Simulation summary

HSE06 gives a hafnium substitutional on gallium in gallium phosphide (GaP) (minimum-energy configuration at every charge state) (remark: not checked against measurements) a (+1/0) charge transition level above the VBM at -1.5% hydrostatic volume change of 1.537 eV, a (+1/0) charge transition level above the VBM at +1.5% hydrostatic volume change of 1.557 eV, a charge transition level ε(+1/0) relative to the VBM at -2% biaxial strain in the (001) plane, most favorable defect orientation of 1.376 eV, a charge transition level ε(+1/0) relative to the VBM at +2% biaxial strain in the (001) plane, most favorable defect orientation of 1.357 eV, an ε(+1/0) − E_VBM for the lowest-energy orientation under [110] uniaxial stress at -1% strain of 1.466 eV and an ε(+1/0) − E_VBM for the lowest-energy orientation under [110] uniaxial stress at +1% strain of 1.504 eV. HSE06 gives Si on La's site next to Sr on La's site in hexagonal La2O3 (P-3m1) (in its lowest form at each charge) (remark: its two charges lie on unlike sites or axes; not checked against measurements) a (0/-2) charge transition level above the VBM at -1.5% hydrostatic volume change of 4.887 eV, a (0/-2) charge transition level above the VBM at +1.5% hydrostatic volume change of 4.771 eV, a thermodynamic transition level ε(0/-2) relative to the valence band maximum under -2% biaxial strain in the (001) plane of 5.133 eV, a thermodynamic transition level ε(0/-2) relative to the valence band maximum under +2% biaxial strain in the (001) plane of 4.454 eV, an ε(0/-2) − E_VBM for the lowest-energy orientation under [100] uniaxial stress at -1% strain of 4.821 eV and an ε(0/-2) − E_VBM for the lowest-energy orientation under [100] uniaxial stress at +1% strain of 4.786 eV. HSE06 gives substitutional cadmium in Ge (minimum-energy configuration at every charge state) a (0/-1) charge transition level above the VBM at -1.5% hydrostatic volume change of 0.082 eV, a (0/-1) charge transition level above the VBM at +1.5% hydrostatic volume change of 0.078 eV, a charge transition level ε(0/-1) relative to the VBM at -2% biaxial strain in the (001) plane, most favorable defect orientation of 0.051 eV and an ε(0/-1) − E_VBM for the lowest-energy orientation under [110] uniaxial stress at +1% strain of 0.058 eV. HSE06 gives Ca on Hf's site next to Nb on Hf's site in monoclinic HfO2 (P21/c) (in its lowest form at each charge) (remark: the supercell may bias an open shell's anisotropy; not checked against measurements) a (-1/-2) charge transition level above the VBM at -1.5% hydrostatic volume change of 4.344 eV, a (-1/-2) charge transition level above the VBM at +1.5% hydrostatic volume change of 4.230 eV, a thermodynamic transition level ε(-1/-2) relative to the valence band maximum under -2% biaxial strain in the (001) plane of 4.453 eV, a thermodynamic transition level ε(-1/-2) relative to the valence band maximum under +2% biaxial strain in the (001) plane of 4.162 eV, a thermodynamic transition level ε(-1/-2) relative to the valence band maximum, uniaxial stress along [100] giving -1% strain of 4.329 eV and a thermodynamic transition level ε(-1/-2) relative to the valence band maximum, uniaxial stress along [100] giving +1% strain of 4.227 eV. HSE06 gives the selenium-oxygen pair (Se_Si–O_i) in Si (minimum-energy configuration at every charge state) a (+1/0) charge transition level above the VBM at -1.5% hydrostatic volume change of 0.926 eV, a (+1/0) charge transition level above the VBM at +1.5% hydrostatic volume change of 0.954 eV, a charge transition level ε(+1/0) relative to the VBM at -2% biaxial strain in the (001) plane, most favorable defect orientation of 0.759 eV, a charge transition level ε(+1/0) relative to the VBM at +2% biaxial strain in the (001) plane, most favorable defect orientation of 0.749 eV, an ε(+1/0) − E_VBM for the lowest-energy orientation under [110] uniaxial stress at -1% strain of 0.872 eV and an ε(+1/0) − E_VBM for the lowest-energy orientation under [110] uniaxial stress at +1% strain of 0.915 eV. HSE06 predicts that the phosphorus-hydrogen pair (P_Te–H_i) in zinc telluride (ZnTe) (minimum-energy configuration at every charge state) (remark: the pair may not be bound; not checked against measurements) has a (0/-2) charge transition level above the VBM at -1.5% hydrostatic volume change of 1.942 eV, a (0/-2) charge transition level above the VBM at +1.5% hydrostatic volume change of 1.984 eV, a charge transition level ε(0/-2) relative to the VBM at -2% biaxial strain in the (001) plane, most favorable defect orientation of 1.869 eV, a charge transition level ε(0/-2) relative to the VBM at +2% biaxial strain in the (001) plane, most favorable defect orientation of 1.879 eV, an ε(0/-2) − E_VBM for the lowest-energy orientation under [110] uniaxial stress at -1% strain of 1.908 eV and an ε(0/-2) − E_VBM for the lowest-energy orientation under [110] uniaxial stress at +1% strain of 1.945 eV. HSE06 predicts that the calcium-lithium pair (Ca_Ga–Li_i) in gallium nitride (GaN) (minimum-energy configuration at every charge state) (remark: not checked against measurements) has a (+1/0) charge transition level above the VBM at -1.5% hydrostatic volume change of 0.311 eV, a (+1/0) charge transition level above the VBM at +1.5% hydrostatic volume change of 0.268 eV, a thermodynamic transition level ε(+1/0) relative to the valence band maximum under -2% biaxial strain in the (001) plane of 0.249 eV, a thermodynamic transition level ε(+1/0) relative to the valence band maximum under +2% biaxial strain in the (001) plane of 0.180 eV, an ε(+1/0) − E_VBM for the lowest-energy orientation under [100] uniaxial stress at -1% strain of 0.259 eV and an ε(+1/0) − E_VBM for the lowest-energy orientation under [100] uniaxial stress at +1% strain of 0.265 eV. HSE06 predicts that the carbon-gallium pair (C_O–Ga_In) in bixbyite In2O3 (Ia-3) (minimum-energy configuration at every charge state) (remark: the supercell may bias an open shell's anisotropy; not checked against measurements) has a (+4/+3) charge transition level above the VBM at -1.5% hydrostatic volume change of 2.078 eV, a (+4/+3) charge transition level above the VBM at +1.5% hydrostatic volume change of 2.162 eV, a charge transition level ε(+4/+3) relative to the VBM at -2% biaxial strain in the (001) plane, most favorable defect orientation of 1.975 eV, a charge transition level ε(+4/+3) relative to the VBM at +2% biaxial strain in the (001) plane, most favorable defect orientation of 2.112 eV, an ε(+4/+3) − E_VBM for the lowest-energy orientation under [110] uniaxial stress at -1% strain of 2.103 eV and an ε(+4/+3) − E_VBM for the lowest-energy orientation under [110] uniaxial stress at +1% strain of 2.138 eV. HSE06 predicts that vanadium (V, which isn't a vacancy) on Sn's site in rutile SnO2 (P42/mnm) (in its lowest form at each charge) (remark: the supercell may bias an open shell's anisotropy; not checked against measurements) has a (+1/0) charge transition level above the VBM at -1.5% hydrostatic volume change of 1.137 eV, a (+1/0) charge transition level above the VBM at +1.5% hydrostatic volume change of 1.118 eV, a thermodynamic transition level ε(+1/0) relative to the valence band maximum under -2% biaxial strain in the (001) plane of 1.113 eV, a thermodynamic transition level ε(+1/0) relative to the valence band maximum under +2% biaxial strain in the (001) plane of 1.186 eV, a thermodynamic transition level ε(+1/0) relative to the valence band maximum, uniaxial stress along [100] giving -1% strain of 1.122 eV and a thermodynamic transition level ε(+1/0) relative to the valence band maximum, uniaxial stress along [100] giving +1% strain of 1.129 eV. HSE06 gives the gallium-gallium pair (Ga_Mg–Ga_Mg) in magnesium oxide (MgO) (minimum-energy configuration at every charge state) (remark: the pair may not be bound; not checked against measurements) a (0/-2) charge transition level above the VBM at -1.5% hydrostatic volume change of 6.086 eV, a (0/-2) charge transition level above the VBM at +1.5% hydrostatic volume change of 5.819 eV, a charge transition level ε(0/-2) relative to the VBM at -2% biaxial strain in the (001) plane, most favorable defect orientation of 6.122 eV, a charge transition level ε(0/-2) relative to the VBM at +2% biaxial strain in the (001) plane, most favorable defect orientation of 5.679 eV, an ε(0/-2) − E_VBM for the lowest-energy orientation under [110] uniaxial stress at -1% strain of 5.966 eV and an ε(0/-2) − E_VBM for the lowest-energy orientation under [110] uniaxial stress at +1% strain of 5.832 eV. HSE06 predicts that Mg on B's site next to interstitial H in BN (F-43m) (in its lowest form at each charge) (remark: a charge isn't stable at this strain; not checked against measurements) has a (+1/0) charge transition level above the VBM at -1.5% hydrostatic volume change of -0.023 eV, a (+1/0) charge transition level above the VBM at +1.5% hydrostatic volume change of -0.021 eV, a charge transition level ε(+1/0) relative to the VBM at -2% biaxial strain in the (001) plane, most favorable defect orientation of -0.077 eV, a charge transition level ε(+1/0) relative to the VBM at +2% biaxial strain in the (001) plane, most favorable defect orientation of -0.148 eV, an ε(+1/0) − E_VBM for the lowest-energy orientation under [110] uniaxial stress at -1% strain of -0.076 eV and an ε(+1/0) − E_VBM for the lowest-energy orientation under [110] uniaxial stress at +1% strain of -0.049 eV. HSE06 predicts that the nitrogen-silicon pair (N_O–Si_Y) in C-type O3Y2 (minimum-energy configuration at every charge state) (remark: its two charges lie on unlike sites or axes; not checked against measurements) has a (0/-2) charge transition level above the VBM at -1.5% hydrostatic volume change of 5.022 eV, a (0/-2) charge transition level above the VBM at +1.5% hydrostatic volume change of 4.809 eV, a charge transition level ε(0/-2) relative to the VBM at -2% biaxial strain in the (001) plane, most favorable defect orientation of 5.041 eV, a charge transition level ε(0/-2) relative to the VBM at +2% biaxial strain in the (001) plane, most favorable defect orientation of 4.756 eV, an ε(0/-2) − E_VBM for the lowest-energy orientation under [110] uniaxial stress at -1% strain of 4.911 eV and an ε(0/-2) − E_VBM for the lowest-energy orientation under [110] uniaxial stress at +1% strain of 4.861 eV. HSE06 predicts that the hafnium-hydrogen pair (Hf_Al–H_i) in theta-Al2O3 (minimum-energy configuration at every charge state) (remark: the supercell may bias an open shell's anisotropy; not checked against measurements) has a (0/-1) charge transition level above the VBM at -1.5% hydrostatic volume change of 6.189 eV, a (0/-1) charge transition level above the VBM at +1.5% hydrostatic volume change of 6.130 eV, a thermodynamic transition level ε(0/-1) relative to the valence band maximum under -2% biaxial strain in the (001) plane of 6.057 eV, a thermodynamic transition level ε(0/-1) relative to the valence band maximum under +2% biaxial strain in the (001) plane of 6.268 eV, a thermodynamic transition level ε(0/-1) relative to the valence band maximum, uniaxial stress along [100] giving -1% strain of 6.114 eV and a thermodynamic transition level ε(0/-1) relative to the valence band maximum, uniaxial stress along [100] giving +1% strain of 6.205 eV. HSE06 gives N on C's site next to a vacancy of Si in 3C-SiC (F-43m) (in its lowest form at each charge) (remark: the spin is unsure; not checked against measurements) a (0/-1) charge transition level above the VBM at -1.5% hydrostatic volume change of 1.561 eV, a (0/-1) charge transition level above the VBM at +1.5% hydrostatic volume change of 1.606 eV, a charge transition level ε(0/-1) relative to the VBM at -2% biaxial strain in the (001) plane, most favorable defect orientation of 1.473 eV, a charge transition level ε(0/-1) relative to the VBM at +2% biaxial strain in the (001) plane, most favorable defect orientation of 1.489 eV, an ε(0/-1) − E_VBM for the lowest-energy orientation under [110] uniaxial stress at -1% strain of 1.507 eV and an ε(0/-1) − E_VBM for the lowest-energy orientation under [110] uniaxial stress at +1% strain of 1.550 eV. HSE06 gives the nitrogen-vacancy pair (N_O–V_O) in zircon-type HfO4Si (minimum-energy configuration at every charge state) (remark: the supercell may bias an open shell's anisotropy; its two charges lie on unlike sites or axes; not checked against measurements) a (+2/+1) charge transition level above the VBM at -1.5% hydrostatic volume change of 1.885 eV, a (+2/+1) charge transition level above the VBM at +1.5% hydrostatic volume change of 1.969 eV, a thermodynamic transition level ε(+2/+1) relative to the valence band maximum under -2% biaxial strain in the (001) plane of 1.804 eV, a thermodynamic transition level ε(+2/+1) relative to the valence band maximum under +2% biaxial strain in the (001) plane of 2.002 eV, an ε(+2/+1) − E_VBM for the lowest-energy orientation under [100] uniaxial stress at -1% strain of 1.957 eV and an ε(+2/+1) − E_VBM for the lowest-energy orientation under [100] uniaxial stress at +1% strain of 2.003 eV. HSE06 predicts that the chlorine-germanium pair (Cl_O–Ge_Zr) in monoclinic O2Zr (minimum-energy configuration at every charge state) (remark: not checked against measurements) has a (+1/-1) charge transition level above the VBM at -1.5% hydrostatic volume change of 3.957 eV, a (+1/-1) charge transition level above the VBM at +1.5% hydrostatic volume change of 3.874 eV, a thermodynamic transition level ε(+1/-1) relative to the valence band maximum under +2% biaxial strain in the (001) plane of 3.632 eV, a thermodynamic transition level ε(+1/-1) relative to the valence band maximum, uniaxial stress along [100] giving -1% strain of 3.947 eV and a thermodynamic transition level ε(+1/-1) relative to the valence band maximum, uniaxial stress along [100] giving +1% strain of 3.874 eV.